{"formula": "polar orthorhombic ZrO2", "case": "neutral vacant zirconium site (Va_Zr), 24 atoms per supercell", "xc": "PBEsol", "remark": "doubtful", "M_tot per cell [Bohr magnetons]": 4, "largest local spin magnetic moment μ_spin [Bohr magnetons]": 0.811}
{"formula": "ScVSi2", "sg": "#31", "case": "(100)-oriented surface, 7.2 Å thick", "xc": "PET-OMAD-S (machine-learned potential)", "surface energy γ [J m-2]": 1.75}